Calculated properties

Zr3NbSi2C2 [P3m1] was studied in r2SCAN, where its formation energy equals -0.80 eV per atom.
Within LDA, chalcopyrite magnesium silicon nitride [I-42d] (+2% biaxial strain in the (001) plane) is found to have an energy difference ΔE with respect to the unstrained lattice of 3.923 meV per atom and a half-trace of the in-plane stress tensor (compression negative) of 3.054 GPa.
CdHg2SnTe4 [I-4] was studied in SG4, where its atomic volume equals 37.0 Å^3/atom.
SrZrAs2O8 [C2/m] was studied in MACE-MPA-0 (machine-learned potential), where its isotropic shear modulus μ (Hill approximation) equals 32.56 GPa, its polycrystalline Young's modulus (Hill) equals 81.22 GPa, its frequency of the highest optical mode at Γ in the computed cell equals 890.7 1/cm, its Poisson's ratio νH in the Hill approximation equals 0.247, its polycrystalline P-wave velocity equals 4.936 km/s and its transverse acoustic velocity vT in polycrystalline form equals 2.860 km/s.